Computed values

nitrogen dangling bond with two Si neighbours and one Ga neighbour plus an added F atom, near the interface of Si$_3$N$_4$ grown on the polar faces of Al$_{0.25}$Ga$_{0.75}$N, 1.3 Å into amorphous Si$_3$N$_4$ from interface 1 (metal-polar Al$_{0.25}$Ga$_{0.75}$N(0001)/Si$_3$N$_4$)
functional: HSE06
remark: one site in one model; the site was built around H, so may be tight; a lower structure may be missing; the passivant doesn't stay bonded at the defect; the defect moves or rebonds away from this site; not checked against measurements
binding energy (positive if bound) relative to interstitial F 4.7 Å into the amorphous Si3N4 (Fermi level at mid-gap of Al0.25Ga0.75N): -0.26 eV
binding energy (positive if bound) relative to interstitial F 4.7 Å into the amorphous Si3N4 (Fermi level at the CBM of Al0.25Ga0.75N): -0.26 eV